DFT results

We ran DFT-HSE06 on SrGe2Te3 in P-3m1 and found that its mean electron mass is 0.21 electron masses.